Compound, Symmetry, Theory, Net moment [μB per atom]
Li5NbO4, "Pmmn, #59", r²SCAN, 0.00
MgBeH4, "I4_1/a, #88", r²SCAN, 0.00